Simulation summary

With rVV10, we obtain for a sheet of MoWTaSe6 (Cm) (1 layer) a density of states within about 0.2 eV of the Fermi energy of 0.515 states/eV per atom.
With TASK, we obtain for a sheet of TcCl3 (C2/m) (1 layer) a density of states within about 0.2 eV of the Fermi energy of 0.786 states/eV per atom.
With hybrid DFT (HSE06), we obtain for the (101) surface of ZrV2Ga4 (I4/mmm) (4.0 Å film) a density of states within about 0.2 eV of the Fermi energy of 0.732 states/eV per atom.
Calculations on a Ni2TiHfSi2(100) slab (Pmn21) (5.5 Å film) with DFT (PBEsol) yield a density of states within about 0.2 eV of the Fermi energy of 1.014 states/eV per atom.
Calculations on the (110) surface of PdAgZnIn (F-43m) (9.0 Å film) with hybrid DFT (HSE06) yield a density of states within about 0.2 eV of the Fermi energy of 0.303 states/eV per atom.
With GAM, we obtain for a Pt2Mg5Ba(100) slab (Immm) (10.8 Å film) (remark: doubtful) a density of states within about 0.2 eV of the Fermi energy of 0.454 states/eV per atom.
With DFT (PBEsol), we obtain for a NiMoAs(10-10) slab (P-62m) (20.6 Å film) a density of states within about 0.2 eV of the Fermi energy of 0.751 states/eV per atom.
Calculations on a (10-10) slab of Ti2N (dititanium nitride) (P-31m) (11.8 Å film) with r2SCAN+D3(BJ) yield a density of states within about 0.2 eV of the Fermi energy of 0.704 states/eV per atom.
With HSEsol, we obtain for an AgAu(110) slab (Pmma) (12.2 Å film) a density of states within about 0.2 eV of the Fermi energy of 0.249 states/eV per atom.
Calculations on CuNi3Ca2Si2 (P3m1) with DFT (r2SCAN) yield a density of states within about 0.2 eV of the Fermi energy of 0.478 states/eV per atom.
With DFT (r2SCAN), we obtain for the (110) surface of MnFe3Ni (I4mm) (5.9 Å film) a density of states within about 0.2 eV of the Fermi energy of 0.741 states/eV per atom, a spin polarization P close to the Fermi level of -60.38 % and a maximum atom-resolved spin moment of 3.888 μ_B.
Calculations on a NiTaGe(010) slab (Pnma) (7.5 Å film) with r2SCAN+rVV10 yield a density of states within about 0.2 eV of the Fermi energy of 0.712 states/eV per atom.
With hybrid DFT (HSE06), we obtain for a Pt4Mo(100) slab (I4/m) (6.2 Å film) a density of states within about 0.2 eV of the Fermi energy of 0.692 states/eV per atom.
With mBEEF, we obtain for an OsScGe(10-10) slab (P-62m) (18.0 Å film) a density of states within about 0.2 eV of the Fermi energy of 0.379 states/eV per atom.
Calculations on a NbTiZrN3(010) slab (C2/c) (4.7 Å film) with DFT (r2SCAN) yield a density of states within about 0.2 eV of the Fermi energy of 0.594 states/eV per atom.
With DFT (r2SCAN), we obtain for Ni2DyGe2 (I4/mmm) a density of states within about 0.2 eV of the Fermi energy of 1.582 states/eV per atom, a spin polarization P close to the Fermi level of -60.67 % and a maximum atom-resolved spin moment of 4.726 μ_B.